Computed values

crystal	space group	method	mean electron effective mass [electron masses]
Ga₃Al₂BP₆	No. 156	BEEF-vdW	0.20
B5N2P2As	I-4m2	TASK	0.26
Be₂CdZnTe₂Se₂	No. 25	DFT-r2SCAN	0.22
CdHgZn2S4	P3m1	TASK	0.22
Sr₃BSbO₃	No. 194	DFT-r2SCAN	0.79
Rb5Na3S4	Pm	DFT-PBEsol	0.31
Ga₄Al₂BP₇	No. 160	DFT-r2SCAN	0.23
K2CdO2	I4/mmm	DFT-r2SCAN	0.74